Simulation summary

Within r²SCAN, the (0001) surface plane of SrNi2Rh3 (space group P6/mmm) (terminated by 3 Rh, with SrNi2 beneath and, on the other side, SrNi2-terminated, with 3 Rh beneath) is found to have a mean surface energy of 2.06 J/m² and a mean tensile surface stress averaged over directions of 1.3 N/m.
The (111) surface of Ag2Zn2F7 (space group Fd-3m) (ending in 3 F over AgZn3 and, on the other side, ending in 3 F over F) was studied in r²SCAN, where its mean surface energy equals 0.43 J/m² and its mean tensile surface stress averaged over directions equals 1.7 N/m.
Within r²SCAN, the (10-11) surface plane of Zr2V3Ru (space group P6_3/mmc) (ZrV-terminated, with Ru beneath and, on the other side, Zr-terminated, with 2 V beneath) is found to have a mean surface energy of 2.53 J/m² and a mean tensile surface stress averaged over directions of 0.8 N/m.
The (100) surface plane of Ba2Ag4In3Sn (space group P-4m2) (BaAg2In2-terminated, with BaAg2InSn beneath and, on the other side, BaAg2InSn-terminated, with BaAg2In2 beneath) was studied in r²SCAN, where its mean surface energy equals 0.69 J/m² and its mean tensile surface stress averaged over directions equals 0.8 N/m.
Within r²SCAN, the (0001) surface plane of Zr2InN (space group R-3m) (Zr-terminated, with N beneath and, on the other side, In-terminated, with Zr beneath) is found to have a mean surface energy of 1.72 J/m² and a mean tensile surface stress averaged over directions of 1.3 N/m.
The (10-10) surface of C40 TaGe2 (space group P6422) (ending in Ta over 2 Ge and, on the other side, ending in 2 Ge over Ge) was studied in r²SCAN, where its mean surface energy equals 1.66 J/m² and its mean tensile surface stress averaged over directions equals 1.7 N/m.
The (11-20) surface plane of Zn2InSbO6 (space group R3) (O-terminated, with 2 O beneath and, on the other side, terminated by 2 O, with O beneath) was studied in r²SCAN, where its mean surface energy equals 1.45 J/m², its filled surface states above valence top equals 0.54 eV and its mean tensile surface stress averaged over directions equals 2.1 N/m.
The (001) surface plane of Ta3Mo5 (space group Immm) (TaMo-terminated, with TaMo and Mo beneath and, on the other side, TaMo-terminated, with Mo beneath) was studied in r²SCAN, where its mean surface energy equals 3.02 J/m² and its mean tensile surface stress averaged over directions equals 3.6 N/m.
Within r²SCAN+rVV10, the (10-14) surface plane of MgCdTe2 (space group R3m) (terminated by half a plane of MgCd, with 2 Te beneath) is found to have a mean surface energy of 0.52 J/m², a filled surface states above valence top of 0.34 eV and a mean tensile surface stress averaged over directions of -0.2 N/m.
The (10-11) surface plane of Rh3Se8 (space group R-3) (terminated by 2 Se, with 2 Rh beneath and, on the other side, terminated by 2 Se, with Rh beneath) was studied in r²SCAN, where its mean surface energy equals 0.69 J/m² and its mean tensile surface stress averaged over directions equals 1.2 N/m.
Within r²SCAN, the (10-11) surface plane of NiCr3(SO4)6 (space group R3) (terminated by 2 O, with SO beneath and, on the other side, O-terminated, with CrO beneath) is found to have a mean surface energy of 0.79 J/m² and a mean tensile surface stress averaged over directions of -0.5 N/m.
Within r²SCAN+rVV10, the (013) surface plane of TaRuSe4 (space group Pmn2_1) (Se-terminated, with Se, TaSe2 (out of Ta2Se2), Se, RuSe, Ta, Se and Ru2Se beneath and, on the other side, Se-terminated, with Se, Se, Ta (out of Ta2Se2), Se, Ru, Se, TaSe and Se beneath) is found to have a mean surface energy of 0.34 J/m² and a mean tensile surface stress averaged over directions of 0.3 N/m.